Q: What does r2SCAN meta-GGA give for an ordered alloy with B on 1 of 8 In sites in indium(III) phosphide (InP) (F-43m, No. 216) (In7BP8 (F-43m), uncharged cell)?
A: The average lattice constant a (per host unit cell) is 5.747 Å.

Q: What does RPBE give for an ordered alloy with Bi on 1 of 8 As sites in gallium(III) arsenide (GaAs) (F-43m, No. 216) (Ga8As7Bi (F-43m), uncharged cell)?
A: The average lattice constant a (per host unit cell) is 5.899 Å.